Computed values

a free-standing (011) film of 8 cation layers cut from polar orthorhombic (Pca21) ZrO2, polar axis c, in-plane lattice relaxed, with areas as cut, with 1 × (OH⁻ added on the positive face and H⁺ added on the negative face) per 38 Å² cell
functional: r2SCAN+rVV10
remark: not checked against measurements; rough, as the bare film leaves this phase
ΔE per surface charge pair added by H2O uptake, vs. the bare slab (negative if favorable): 0.129 eV